First-principles data

Compound & Case & Theory & Remark & Result \\
\hline
a-InGaZnO₄ at a low density of 5.53 g/cm³ & Zn atom (bonded to 4 O; 3.62 Å from the defect) at an O vacancy (charge 0; the missing O was bonded to 1 In, 1 Ga and 2 Zn; nearest metals In at 1.9 Å, Zn at 2.0 Å, Zn at 2.2 Å, Ga at 2.3 Å and Zn at 3.6 Å) & HSE06 on r2SCAN geometries & such values missed their lab check; a learned potential made the glass & ⁶⁷Zn C_Q 21.5 MHz \\
amorphous multicomponent oxide with In, Ga and Zn cations in a mole ratio of 1:2:1 & Zn atom (bonded to 4 O; to 5 O without the defect; 1.81 Å from the defect) at an O vacancy (charge 0; the missing O was bonded to 1 In, 1 Ga and 1 Zn; nearest metals Ga at 1.6 Å, Zn at 1.8 Å, In at 2.0 Å, Zn at 3.4 Å and Ga at 3.5 Å) & r²SCAN & such values missed their lab check; a learned potential made the glass & ⁶⁷Zn C_Q 6.6 MHz; asymmetry ηQ of the quadrupole coupling tensor 0.81 \\
a-Ga-Zn-O (cation ratio Ga:Zn = 1:5) & Zn atom (with a share of the trapped electrons; neighbours O at 1.92, 2.01 and 2.16 Å; nearest metal Ga at 2.39 Å; 2.51 Å from the defect) at interstitial H (charge -1; as a hydroxyl; nearest metals Ga at 2.4 Å, Zn at 2.5 Å, Zn at 2.5 Å, Zn at 2.6 Å and Zn at 3.0 Å) & HSE06 on r2SCAN geometries & such values missed their lab check; a learned potential made the glass; it may ionize in a larger cell; metals trap two of the electrons, and in HSE06 such forms are almost never as stable as charge +1; includes a lasting rearrangement of the glass & ⁶⁷Zn C_Q -19.8 MHz; asymmetry ηQ of the quadrupole coupling tensor 0.69 \\
amorphous multicomponent oxide with In, Ga and Zn cations in a mole ratio of 1:1:4 & Zn atom (bonded to 4 O; 3.31 Å from the defect) at an O vacancy holding one H (charge +1; as H on metal; the missing O was bonded to 1 In and 3 Zn; nearest metals Zn at 1.7 Å, Zn at 1.9 Å, In at 2.2 Å, Zn at 2.5 Å and Ga at 3.6 Å) & HSE06 on r2SCAN geometries & such values missed their lab check; a learned potential made the glass & ⁶⁷Zn C_Q -19.2 MHz \\
amorphous multicomponent oxide with In, Ga and Zn cations in a mole ratio of 2:2:1 & Zn atom (bonded to 4 O; 2.44 Å from the defect) at interstitial H (charge -1; as a hydroxyl; nearest metals Ga at 2.4 Å, Zn at 2.4 Å, Ga at 2.6 Å, In at 2.8 Å and Zn at 2.9 Å) & r²SCAN & such values missed their lab check; a learned potential made the glass; it may ionize in a larger cell; metals trap two of the electrons, and in HSE06 such forms are almost never as stable as charge +1 & ⁶⁷Zn C_Q 18.2 MHz; asymmetry ηQ of the quadrupole coupling tensor 0.77 \\
a-Ga-Zn-O (cation ratio Ga:Zn = 1:1) & Zn atom (neighbours O at 1.97, 2.01 and 2.11 Å; H at 1.66 Å; nearest metal Zn at 2.64 Å; 1.66 Å from the defect) at interstitial H (charge -1; as H on metal; nearest metals Zn at 1.7 Å, Zn at 1.9 Å, Zn at 2.3 Å, Zn at 2.8 Å and Zn at 3.0 Å) & LAK on r2SCAN geometries & such values missed their lab check; a learned potential made the glass; usually not the lowest form at this charge; includes a lasting rearrangement of the glass & ⁶⁷Zn C_Q 34.2 MHz; asymmetry ηQ of the quadrupole coupling tensor 0.56 \\
a-In-Zn-O (cation ratio In:Zn = 1:1) & Zn atom (bonded to 4 O at 1.99 to 2.05 Å), non-defective cell, melt-quench realization 3 & r2SCAN with semicore states & such values missed their lab check; a learned potential made the glass; the sign means little, as η is near 1 & ⁶⁷Zn C_Q 22.4 MHz \\
amorphous multicomponent oxide with In, Ga and Zn cations in a mole ratio of 1:3:2 & Zn atom (bonded to 5 O; 3.61 Å from the defect) at an O vacancy (charge +2; the missing O was bonded to 2 Ga and 1 Zn; nearest metals Ga at 2.3 Å, Zn at 2.7 Å, Ga at 3.2 Å, Ga at 3.4 Å and Zn at 3.5 Å) & HSE06 on r2SCAN geometries & such values missed their lab check; a learned potential made the glass & ⁶⁷Zn C_Q 5.3 MHz \\
a-In-Zn-O (cation ratio In:Zn = 1:5) & Zn atom (bonded to 4 O; 2.51 Å from the defect) at interstitial H (charge -1; as a hydroxyl; nearest metals Zn at 2.4 Å, Zn at 2.5 Å, Zn at 2.5 Å, Zn at 2.5 Å and Zn at 2.6 Å) & LAK on r2SCAN geometries & such values missed their lab check; a learned potential made the glass; it may ionize in a larger cell; metals trap two of the electrons, and in HSE06 such forms are almost never as stable as charge +1 & ⁶⁷Zn C_Q -22.7 MHz \\
a-Ga-Zn-O (cation ratio Ga:Zn = 1:2) & Zn atom (bonded to 4 O at 1.92 to 2.05 Å) (the higher in coupling of 2 such), non-defective cell, melt-quench realization 2 & r²SCAN & such values missed their lab check; a learned potential made the glass & ⁶⁷Zn C_Q 8.9 MHz; asymmetry ηQ of the quadrupole coupling tensor 0.89 \\
amorphous multicomponent oxide with In, Ga and Zn cations in a mole ratio of 1:1:2 & Zn atom (bonded to 4 O at 1.93 to 2.05 Å) (the higher in coupling of 2 such), non-defective cell, melt-quench realization 5 & r²SCAN & such values missed their lab check; a learned potential made the glass & ⁶⁷Zn C_Q 26.4 MHz; asymmetry ηQ of the quadrupole coupling tensor 0.23 \\
amorphous multicomponent oxide with In, Ga and Zn cations in a mole ratio of 2:1:2 & Zn atom (bonded to 4 O; 3.66 Å from the defect) at an O vacancy (charge +2; the missing O was bonded to 2 In, 1 Ga and 1 Zn; nearest metals Ga at 2.1 Å, Zn at 2.4 Å, In at 2.4 Å, In at 2.6 Å and Ga at 3.2 Å) & HSE06 on r2SCAN geometries & such values missed their lab check; a learned potential made the glass & ⁶⁷Zn C_Q -27.6 MHz \\
amorphous multicomponent oxide with In, Ga and Zn cations in a mole ratio of 1:3:6 & Zn atom (bonded to 4 O; 3.74 Å from the defect) at an O vacancy holding one H (charge -1; as H on metal; the missing O was bonded to 2 Ga and 2 Zn; nearest metals Ga at 1.8 Å, Ga at 2.2 Å, Zn at 2.4 Å, Zn at 2.6 Å and Zn at 2.9 Å) & LAK on r2SCAN geometries & such values missed their lab check; a learned potential made the glass; metals trap two of the electrons, and in HSE06 such forms are almost never as stable as charge +1 & ⁶⁷Zn C_Q -26.0 MHz \\
amorphous In-Ga-Zn oxide (In:Ga:Zn = 2:1:1) & Zn atom (bonded to 5 O; 3.18 Å from the defect) at interstitial H (charge -1; as a hydroxyl; nearest metals In at 2.6 Å, In at 2.7 Å, Zn at 2.8 Å, Ga at 2.8 Å and Zn at 3.2 Å) & r²SCAN & such values missed their lab check; a learned potential made the glass; it may ionize in a larger cell; metals trap two of the electrons, and in HSE06 such forms are almost never as stable as charge +1 & ⁶⁷Zn C_Q -19.6 MHz; asymmetry ηQ of the quadrupole coupling tensor 0.58 \\
amorphous multicomponent oxide with In, Ga and Zn cations in a mole ratio of 4:1:1 & Zn atom (bonded to 5 O; to 4 O without the defect; 2.72 Å from the defect) at interstitial H (charge +1; as a hydroxyl; nearest metals Ga at 2.5 Å, In at 2.5 Å, In at 2.5 Å, Zn at 2.7 Å and In at 3.3 Å) & LAK on r2SCAN geometries & such values missed their lab check; a learned potential made the glass; the sign means little, as η is near 1 & ⁶⁷Zn C_Q 25.6 MHz \\
amorphous multicomponent oxide with In, Ga and Zn cations in a mole ratio of 4:2:3 & Zn atom (bonded to 3 O; 2.62 Å from the defect) at interstitial H (charge -1; as a hydroxyl; nearest metals Zn at 2.6 Å, In at 2.6 Å, In at 2.7 Å, Ga at 2.8 Å and Ga at 3.1 Å) & HSE06 on r2SCAN geometries & such values missed their lab check; a learned potential made the glass; it may ionize in a larger cell; metals trap two of the electrons, and in HSE06 such forms are almost never as stable as charge +1 & ⁶⁷Zn C_Q 24.2 MHz \\
a-In-Zn-O (cation ratio In:Zn = 1:3) & Zn atom (bonded to 4 O; 3.06 Å from the defect) at an O vacancy (charge +2; the missing O was bonded to 1 In and 3 Zn; nearest metals In at 2.1 Å, Zn at 2.3 Å, Zn at 2.7 Å, Zn at 3.1 Å and Zn at 3.2 Å) & HSE06 on r2SCAN geometries & such values missed their lab check; a learned potential made the glass & ⁶⁷Zn C_Q 15.8 MHz \\